r2SCAN+U predicts that MnV2F6 (P4_2/mnm) has a magnetic moment of 0.11 μB/atom.
r²SCAN gives Ba3SrZr4O12 (Cmcm) a magnetic moment of 0.00 μB/atom.
r²SCAN predicts that Ti2MoSi2N6 (P-3m1) has a magnetic moment of 0.00 μB/atom.
HSE06+D3 predicts that B2O3 (P2_12_12_1) has a magnetic moment of 0.00 μB/atom.
r²SCAN gives Sc4ZrAu5 (R-3m) a magnetic moment of 0.00 μB/atom.
r2SCAN+rVV10 gives InGa2S3 (Pnnm) a magnetic moment of 0.00 μB/atom.
r²SCAN gives Fe4CoNi (P4/mmm) a magnetic moment of 2.35 μB/atom.
r²SCAN gives AgGa2AsS2 (Cmc2_1) a magnetic moment of 0.00 μB/atom.
r²SCAN predicts that Li2CuVSe2S2 (P2) has a magnetic moment of 0.00 μB/atom.
r2SCAN+rVV10 predicts that rock-salt TaC has a magnetic moment of 0.00 μB/atom.
r²SCAN predicts that ScMn2Ge2 (I4/mmm) has a magnetic moment of 0.00 μB/atom.
r²SCAN predicts that Ge3Te2O12 (R-3) has a magnetic moment of 0.00 μB/atom.
r²SCAN gives Li2Pd4As (P4/mmm) a magnetic moment of 0.00 μB/atom.
GGA-PBEsol gives NaBa2C6S2 (P-3m1) a magnetic moment of 0.00 μB/atom.
r2SCAN+rVV10 predicts that Sr2Be2Al2O7 (R-3m) has a magnetic moment of 0.00 μB/atom.
r²SCAN gives Zr6ReOs2 (I4/mcm) a magnetic moment of 0.00 μB/atom.
r²SCAN predicts that LaNiGa2 (Cmcm) has a magnetic moment of 0.00 μB/atom.
r²SCAN gives AlS (C2/m) a magnetic moment of 0.00 μB/atom.
r²SCAN gives AgAl2Si2As5 (C2) a magnetic moment of 0.00 μB/atom.
r²SCAN predicts that MgPtAs6 (R-3) has a magnetic moment of 0.00 μB/atom.
r2SCANh gives InGaAl8Bi2Sb8 (P3m1) a magnetic moment of 0.00 μB/atom.
r2SCANh gives SrMg2Ga2N4 (P4/m) a magnetic moment of 0.00 μB/atom.
GGA-PBEsol gives CaLa3Si8 (P6/mmm) a magnetic moment of 0.00 μB/atom.
r²SCAN predicts that SnGe3Si4 (I-42m) has a magnetic moment of 0.00 μB/atom.